{"compound": "Ag₄Sn₃Se₈", "space_group": "No. 166", "method": "hybrid DFT (HSE06)", "calculated bandgap [eV]": 0.00}